Calculated properties

With HSE06 hybrid DFT, we obtain for NaCaTlSn [F-43m] a computed minimum direct energy gap of 0.54 eV and a computed band gap with SOC of 0.00 eV.

With HSE06 hybrid DFT, we obtain for Cs₂KRh(CN)₆ [P2₁/c, no. 14] a computed band gap Eg of 7.2 eV.

With r2SCAN meta-GGA, we obtain for Ni₂H [P-3m1, no. 164] a colour parameter L* of 84, a CIELAB red-green coordinate a* of -1, a b* (CIELAB color) of 4 and a CIELAB chroma of 4.

Calculations on Rb2SiP4O13 [P-1] with r2SCAN meta-GGA yield an average net Bader charge per Rb atom of 0.91 e, an average net Bader charge per Si atom of 3.38 e, an average net Bader charge per P atom of 3.88 e and an average net Bader charge per O atom of -1.59 e.

Calculations on Ca₂GaMoO₆ [P2₁/c, no. 14] with r2SCAN+U yield a saturation magnetization of 0.10 T.

Calculations on RuRhInSn [Pmmm, no. 47] with r2SCAN meta-GGA yield an average imaginary part of the interband relative permittivity (800–2500 nm) of 25.

With r2SCAN meta-GGA, we obtain for Sc₃MgAg₂ [P4/mmm, no. 123] an absorptive part of the interband relative permittivity at 0.5 eV of 47, an absorptive part of the interband relative permittivity at 0.75 eV of 22, an absorptive part of the interband relative permittivity at 1 eV of 16, an absorptive part of the interband relative permittivity at 1.25 eV of 16, an absorptive part of the interband relative permittivity at 1.5 eV of 14 and an absorptive part of the interband relative permittivity at 2 eV of 10.

Calculations on Rb₂FeI₄ [P2₁, no. 4] with HSE06 hybrid DFT yield a computed band gap Eg of 3.3 eV.

With r2SCAN meta-GGA, we obtain for LaMgPdCu [R3m] a dNN(Mg–Pd) of 2.68 Å, a dNN(Mg–Cu) of 2.69 Å and a dNN(La–Cu) of 2.96 Å.

With r2SCAN meta-GGA, we obtain for Hf₂Pt [I4/mmm, no. 139] a DOS at EF of 0.47 per eV per atom.

Calculations on SrCa₂Ag [P4/mmm, no. 123] with r2SCAN meta-GGA yield a volume per atom of 36 A^3/atom.

Calculations on Mg₃FeCr₈O₁₆ [P1, no. 1] with r2SCAN+U yield a me* (DOS) of 3.4 m₀, a conduction-band effective DOS at 300 K of 1.6e+20 cm^-3, an E(next same-spin CB) − E(lowest CB) of 0.04 eV, a mh* of 33 m₀, a DOS effective mass m*_DOS (holes) of 13 m₀ and an effective DOS Nv (T = 300 K) of 1.2e+21 cm^-3.